Formula; Symmetry; Case; Theory; Remark; Lowest thermodynamically stable charge state [e]
baddeleyite-type HfO2; -; Mo interstitial (Mo_i); r2SCAN with HSE06 band edges; "a lower state may be missing; a further charge may be stable"; 0.00
polar orthorhombic ZrO2; -; Ir dopant on a Zr site (IrZr); HSE06; -; -3
hexagonal CdSe; -; Sb dopant on a Se site (SbSe); r2SCAN+rVV10 with HSE06 band edges; "a further charge may be stable; this method missed its lab check"; -1
3C-SiC; F-43m; W on C's site; DD-RSH-CAM; a further charge may be stable; 0.00